Calculated properties

Compound & System & Theory & Remark & Result \\
\hline
ZrO2-GeO2-TeO2 glass (molar ratio 90:5:5) & - & r2SCAN+rVV10 & a learned potential made the glass; this method failed its lab check; its conductivities tend to be low & harmonic (Allen-Feldman) thermal conductivity at 100 K 0.482 W m⁻¹ K⁻¹; harmonic (Allen-Feldman) thermal conductivity at 150 K 0.688 W m⁻¹ K⁻¹; harmonic (Allen-Feldman) thermal conductivity at 200 K 0.834 W m⁻¹ K⁻¹; harmonic (Allen-Feldman) thermal conductivity at 250 K 0.936 W m⁻¹ K⁻¹; harmonic (Allen-Feldman) thermal conductivity at 400 K 1.09 W m⁻¹ K⁻¹; harmonic (Allen-Feldman) thermal conductivity at 500 K 1.14 W m⁻¹ K⁻¹ \\
amorphous GeO2 & F on O's site & HSE & this method missed its lab check; a learned potential made the glass; only 3 of 6 sites gave a value & σ of the vertical level E − EV over sites, q = -1 → 0 0.77 eV \\